First-principles data

compound  space group  system  method  remark  defect formation energy [eV]
alpha-ThSi2-type LaSi2  I41/amd, tetragonal  neutral La vacancy, 30-atom host supercell, La-rich regime  PBEsol  -  4.01
TiTaSi4  F222  neutral Ti vacancy, 48-atom cell, from the pure elements  SevenNet-l3i5 (machine-learned potential)  -  3.34
rock-salt InN  Fm-3m, cubic  neutral In vacancy, 32-atom host supercell, N-rich regime  PBEsol  -  4.23
trigonal W2Mo2SeTe7  P3m1, trigonal  neutral Mo vacancy (site 2 of 2), 36 atoms per supercell, pure elements as reference  vdW-DF-C09  doubtful: it includes the strain energy of another functional's geometry  3.36